DFT results

When Mg(In) in bixbyite In2O3 (Ia-3, cubic) (C2-symmetric In site, charge +1, no free-carrier scattering, 1e20 defects/cm³) is calculated with PBEsol (partly with r2SCAN force constants) + T-matrix and Boltzmann transport (remark: the same calculation in r2SCAN missed its lab check on dopants that give free carriers; the defect's scattering is probably a little low), the κL (300 K, boundary MFP 20 nm) is 3.20 W/m-K, the κL (300 K, boundary MFP 100 nm) is 5.18 W/m-K and the κL (300 K, boundary MFP 1000 nm) is 8.65 W/m-K.
When P(O) in β-Ga2O3 (threefold (two tetrahedral Ga neighbors) O site, charge +1, P relaxed off the site, no free-carrier scattering, 1e20 defects/cm³, averaged over directions) is calculated with r2SCAN + T-matrix and Boltzmann transport (remark: this method missed its lab check on dopants that give free carriers; the defect's scattering is probably a little low), the κL (300 K, boundary MFP 20 nm) is 5.05 W/m-K, the κL (300 K, boundary MFP 100 nm) is 7.85 W/m-K and the κL (300 K, boundary MFP 1000 nm) is 12.0 W/m-K.
We ran HSE06 (partly with r2SCAN force constants) + T-matrix and Boltzmann transport on Ga(C) in beta-SiC (charge -1, no free-carrier scattering, 1e20 defects/cm³) (remark: the same calculation in r2SCAN missed its lab check on dopants that give free carriers; the defect's scattering is probably a little low; may not be converged in the phonon mesh) and found that its κL (300 K, boundary MFP 20 nm) is 28.6 W/m-K, its κL (300 K, boundary MFP 100 nm) is 59.7 W/m-K and its κL (300 K, boundary MFP 1000 nm) is 97.3 W/m-K.
We ran r2SCAN + T-matrix and Boltzmann transport on a vacancy on N's site in wurtzite GaN (P63mc) (charge +3, no free-carrier scattering, 1e20 defects/cm³) (remark: this method missed its lab check on dopants that give free carriers; the defect's scattering is probably a little low; a lower structure may have been missed; this charge state may not be the stable one) and found that its lattice thermal conductivity perpendicular to the c axis at 300 K is 94.5 W/m-K and its phonon thermal conductivity parallel to the c-axis at T = 300 K is 91.7 W/m-K.
We ran HSE06 (partly with r2SCAN force constants) + T-matrix and Boltzmann transport on Cr(C) in C (Fd-3m, cubic) (neutral, 2 unpaired electrons) (remark: the same calculation in r2SCAN missed its lab check; leaves out scattering by the defect's spin or reorientation; from a small supercell, whose images affect the defect strongly) and found that its phononic thermal conductivity at 300 K with 1 × 10¹⁷ defects per cubic centimeter is 2590 W/m-K, its 300 K lattice thermal conductivity at a defect density of 1E18 cm-3 is 2420 W/m-K, its κ_lat(300 K) at a defect concentration of 1×10¹⁹ cm⁻³ is 1680 W/m-K and its phononic thermal conductivity at 300 K with 1 × 10²⁰ defects per cubic centimeter is 626 W/m-K.
We ran PBEsol (partly with r2SCAN force constants) + T-matrix and Boltzmann transport on Co(Al) in zinc-blende AlP (F-43m, cubic) (charge -1, 3 unpaired electrons, no free-carrier scattering) (remark: the same calculation in r2SCAN missed its lab check on dopants that give free carriers; the defect's scattering is probably a little low; leaves out scattering by the defect's spin or reorientation) and found that its phononic thermal conductivity at 300 K with 1 × 10¹⁷ defects per cubic centimeter is 82.6 W/m-K, its 300 K lattice thermal conductivity at a defect density of 1E18 cm-3 is 82.2 W/m-K, its κ_lat(300 K) at a defect concentration of 1×10¹⁹ cm⁻³ is 78.8 W/m-K, its phononic thermal conductivity at 300 K with 1 × 10²⁰ defects per cubic centimeter is 59.3 W/m-K and its 300 K lattice thermal conductivity at a defect density of 1E21 cm-3 is 26.8 W/m-K.
We ran HSE06 (partly with r2SCAN force constants) + T-matrix and Boltzmann transport on Al(Si) in beta-Si3N4 (P63/m, hexagonal) (charge -1, no free-carrier scattering, 1e20 defects/cm³, averaged over directions) (remark: the same calculation in r2SCAN missed its lab check on dopants that give free carriers; this method makes the pure crystal's conductivity far too high) and found that its κL (300 K, defect mass perturbation only) is 204 W/m-K.
We ran HSE06 (partly with r2SCAN force constants) + T-matrix and Boltzmann transport on In(Hf) in monoclinic HfO2 (P21/c, monoclinic) (charge -1, no free-carrier scattering, 1e20 defects/cm³, averaged over directions) (remark: the same calculation in r2SCAN missed its lab check on dopants that give free carriers; the defect's scattering is probably a little low; the host's anharmonic force constants fit less well than usual) and found that its κL (300 K, boundary MFP 20 nm) is 5.20 W/m-K, its κL (300 K, boundary MFP 100 nm) is 8.04 W/m-K and its κL (300 K, boundary MFP 1000 nm) is 11.1 W/m-K.
When Se(Si) in diamond cubic Si (Fd-3m, cubic) (charge +1, 1 unpaired electron, no free-carrier scattering) is calculated with HSE06 (partly with r2SCAN force constants) + T-matrix and Boltzmann transport (remark: the same calculation in r2SCAN missed its lab check on dopants that give free carriers; leaves out scattering by the defect's spin or reorientation; rough, as it's largely extrapolated to long waves; from a small supercell, whose images affect the defect strongly), the 300 K lattice thermal conductivity at a defect density of 1E21 cm-3 is 27.5 W/m-K.
When Fe on Ga's site in zinc-blende GaAs (F-43m) (neutral, 5 unpaired electrons) is calculated with PBEsol (partly with r2SCAN force constants) + T-matrix and Boltzmann transport (remark: the same calculation in r2SCAN missed its lab check; leaves out scattering by the defect's spin or reorientation; the change in the bonds probably reaches beyond the atoms calculated), the phononic thermal conductivity at 300 K with 1 × 10¹⁷ defects per cubic centimeter is 35.9 W/m-K, the 300 K lattice thermal conductivity at a defect density of 1E18 cm-3 is 35.8 W/m-K, the κ_lat(300 K) at a defect concentration of 1×10¹⁹ cm⁻³ is 35.0 W/m-K, the phononic thermal conductivity at 300 K with 1 × 10²⁰ defects per cubic centimeter is 29.2 W/m-K and the 300 K lattice thermal conductivity at a defect density of 1E21 cm-3 is 15.4 W/m-K.
We ran r2SCAN + T-matrix and Boltzmann transport on Co(Al) in wurtzite AlN (P63mc, hexagonal) (neutral, 4 unpaired electrons, 1e20 defects/cm³) (remark: this method missed its lab check; leaves out scattering by the defect's spin or reorientation) and found that its lattice thermal conductivity perpendicular to the c axis at 300 K is 176 W/m-K and its phonon thermal conductivity parallel to the c-axis at T = 300 K is 171 W/m-K.
We ran r2SCAN + T-matrix and Boltzmann transport on O(As) in zinc-blende BAs (charge +1, O relaxed off the site, no free-carrier scattering) (remark: this method missed its lab check on dopants that give free carriers; rough, as it's largely extrapolated to long waves) and found that its 300 K lattice thermal conductivity at a defect density of 1E21 cm-3 is 33.0 W/m-K.